Relaxed structures from a DFT study of ZrCl4 adsorbed on TiN(111), with a full layer of F in the places of the next N

They can include metastable forms and reference structures, such as a clean host or a free molecule. Learned potentials proposed many of the starting structures, and made any amorphous part.

A slab (F12N36O12Ti48), relaxed in r2SCAN+rVV10 with the first 48 atoms held:
108
Lattice="10.3475 0 0 -5.1737 8.9612 0 0 0 26" pbc="T T F"
O 1.725 0 5
O 6.898 0 5
O -0.862 1.494 5
O 4.311 1.494 5
O 1.725 2.987 5
O 6.898 2.987 5
O -0.862 4.481 5
O 4.311 4.481 5
O -3.449 5.974 5
O 1.725 5.974 5
O -0.862 7.468 5
O 4.311 7.468 5
Ti 3.449 0 5.95
Ti 8.623 0 5.95
Ti 0.862 1.494 5.95
Ti 6.036 1.494 5.95
Ti -1.725 2.987 5.95
Ti 3.449 2.987 5.95
Ti 0.862 4.481 5.95
Ti 6.036 4.481 5.95
Ti -1.725 5.974 5.95
Ti 3.449 5.974 5.95
Ti -4.311 7.468 5.95
Ti 0.862 7.468 5.95
N 0 0 7.17
N 5.174 0 7.17
N 2.587 1.494 7.17
N 7.761 1.494 7.17
N 0 2.987 7.17
N 5.174 2.987 7.17
N -2.587 4.481 7.17
N 2.587 4.481 7.17
N 0 5.974 7.17
N 5.174 5.974 7.17
N -2.587 7.468 7.17
N 2.587 7.468 7.17
Ti 1.725 0 8.389
Ti 6.898 0 8.389
Ti -0.862 1.494 8.389
Ti 4.311 1.494 8.389
Ti 1.725 2.987 8.389
Ti 6.898 2.987 8.389
Ti -0.862 4.481 8.389
Ti 4.311 4.481 8.389
Ti -3.449 5.974 8.389
Ti 1.725 5.974 8.389
Ti -0.862 7.468 8.389
Ti 4.311 7.468 8.389
N 3.451 0.012 9.621
N 8.622 -0.001 9.617
N 0.872 1.496 9.625
N 6.037 1.502 9.634
N 3.451 2.993 9.636
N 8.617 2.989 9.615
N 0.871 4.487 9.625
N 6.038 4.479 9.633
N -1.728 5.975 9.614
N 3.453 5.966 9.62
N -4.307 7.461 9.624
N 0.868 7.48 9.625
Ti -0.014 2.992 10.839
Ti -2.566 7.475 10.842
Ti 5.163 0.011 10.879
Ti 2.601 1.503 10.882
Ti 7.783 1.492 10.865
Ti 5.163 2.99 10.882
Ti -2.569 4.481 10.877
Ti 2.592 4.476 10.883
Ti -0.018 5.994 10.854
Ti 5.159 5.962 10.879
Ti 2.605 7.465 10.851
Ti 5.164 8.954 10.857
N 9.471 1.488 12.041
N -0.872 4.481 12.043
N 4.312 7.444 12.028
N -0.86 7.493 12.032
N 6.897 0.044 12.119
N 4.301 1.52 12.143
N 1.751 2.988 12.133
N 6.911 3.007 12.077
N 4.299 4.46 12.123
N 1.749 5.985 12.078
N 6.91 5.95 12.109
N -3.457 8.94 12.08
Ti 0.801 1.481 13.147
Ti 0.809 4.508 13.149
Ti -1.653 6.008 13.144
Ti -1.675 2.981 13.175
Ti 3.512 5.988 13.216
Ti 5.992 7.428 13.177
Ti 0.841 7.479 13.152
Ti -1.717 8.934 13.17
Ti 3.515 8.91 13.154
Ti 6.024 1.589 13.258
Ti 3.499 3.008 13.342
Ti 6.024 4.441 13.284
F 2.409 1.283 14.349
F 5.187 0.004 14.425
F 7.917 1.378 14.363
F 0.027 2.997 14.426
F -2.418 4.608 14.369
F 2.438 4.669 14.367
F 0.021 6.011 14.425
F -2.605 7.438 14.381
F 2.576 7.475 14.387
F -5.154 8.937 14.428
F 6.227 3.017 14.638
F 3.963 2.916 15.096
